Calculated properties

MACE-MPA-0 (machine-learned potential) run on tetragonal MnCuAs (P4/nmm), biaxial ε∥ = -3%, (001) plane finished: strain-induced change in total energy = 6.537 meV atom⁻¹, average in-plane stress (tensile positive) = -2.648 GPa